compound	system	functional	remark	reaction threshold energy from thermochemistry at 0 K [eV]
the gas-phase dissociative ionization e⁻ + CH2(SiH3)2 → CH2SiH3 + SiH3⁺ + 2 e⁻	parent molecule: 1,3-disilapropane	B2GP-PLYP-D3(BJ)//ωB97X-D3(BJ)	not checked against measurements	11.69
gas-phase dissociative ionization e⁻ + InH(OEt) → InH⁺ + OEt + 2 e⁻	-	B2GP-PLYP-D3(BJ)//ωB97X-D3(BJ)	not checked against measurements; a structure keeps a stray imaginary mode	9.79
the gas-phase ion-pair formation e⁻ + ZnMe(OAc) → ZnMe⁺ + OAc⁻ + e⁻	-	PBE0-D3(BJ)//ωB97X-D3(BJ)	not checked against measurements	8.60
gas-phase electron-impact dissociative ionization SiClBr + e⁻ → Br⁺ + SiCl + 2e⁻	-	B2GP-PLYP-D3(BJ)//ωB97X-D3(BJ)	not checked against measurements	15.37
the gas-phase dissociative ionization e⁻ + Mg(OH)(OtBu) → Mg(OH) + OtBu⁺ (rearranged) + 2 e⁻	-	PBE0-D3(BJ)//ωB97X-D3(BJ)	not checked against measurements	9.77
the gas-phase dissociative electron attachment e⁻ + BiF2 → BiF + F⁻	-	CCSD(T)//ωB97X-D3(BJ)	not checked against measurements	0.44
gas-phase dissociative ionization e⁻ + MoMeCl5 → MoMeCl4⁺ (rearranged) + Cl + 2 e⁻	-	ωB97M-V//ωB97X-D3(BJ)	not checked against measurements	9.05
dissociative electron attachment to gas-phase MoHCl yielding MoCl⁻ + H	-	r2SCAN-D4//ωB97X-D3(BJ)	not checked against measurements; a ground state's spin is unsure	1.26